- wurtzite GaN (space group P63mc), Ca on Ga's site next to Si on Ga's site, charge +1, spin 1/2, about C1 symmetry, nucleus: Ga with 4 N at 1.93 to 1.96 Å, 1.96 Å from the atom with the most spin: r²SCAN on HSE06 geometries quadrupole coupling eQVzz/h of ⁶⁹Ga 18.6 MHz, net spin on the atom (in its Voronoi cell) -0.008 electrons
- β-Ga2O3 (space group C2/m), Se on O's site, charge +1, spin 1/2, on the O site with 3 Ga at a mean 1.91 Å, about C1 symmetry, nucleus: Ga with 5 O at 1.92 to 2.14 Å and 1 Se at 2.40 Å, 2.4 Å from the atom with the most spin: r²SCAN on HSE06 geometries (remark: this charge is never the stable one) quadrupole coupling eQVzz/h of ⁶⁹Ga -14.3 MHz, net spin on the atom (in its Voronoi cell) -0.001 electrons
- 4H-SiC, Ga_Si–O_C center, 4H polytype, charge 0, spin 1/2, on the hexagonal site of Si and the quasi-cubic site of C, about C1 symmetry, nucleus: Ga with 3 C at 1.96 Å and 1 O at 2.15 Å, part of the defect, 3.37 Å from the atom with the most spin: DD-PBE0 on HSE06 geometries quadrupole coupling eQVzz/h of ⁶⁹Ga 83.6 MHz, net spin on the atom (in its Voronoi cell) 0.037 electrons
- alpha-Al2O3, Ga_Al–N_O center, charge 0, spin 1/2, about C1 symmetry, nucleus: Ga with 1 N at 1.89 Å and 5 O at 1.90 to 2.09 Å, part of the defect, 1.89 Å from the atom with the most spin: r²SCAN on HSE06 geometries quadrupole coupling eQVzz/h of ⁶⁹Ga -24.2 MHz, net spin on the atom (in its Voronoi cell) 0.001 electrons